| formula | space group | case | method | remark | net magnetic moment μ [μ_B/atom] |
|---|---|---|---|---|---|
| Hf2Te | - | (100) film, about 8 Å thick, with Ti for the outermost Hf | DFT-HSE06 | - | 0.52 |
| Co3Si | Pmmn, #59 | - | HSEsol | - | 1.23 |
| MgVO3 | Cmcm | (110) surface, 18.6 Å film | N12-SX | - | 0.20 |
| NiCu5 | P-3m1 | (11-20) surface, 5.0 Å film | DFT-r2SCAN | - | 0.10 |
| Ni4Cu | C2/m, #12 | - | DFT-PBEsol | doubtful: it relaxed to a cell whose proportions differ from the given one's by over 8% | 0.42 |
| LiCeCu2P2(11-20) surface | P-3m1, #164 | film 5.9 angstroms in thickness | optPBE-vdW | - | 0.14 |
| Co3Cu5(11-20) surface | R-3m, #166 | film 6.2 angstroms in thickness | DFT-PBEsol | - | 0.65 |
| Lu2V3O8 | C2/m, #12 | - | vdW-DF | - | 0.38 |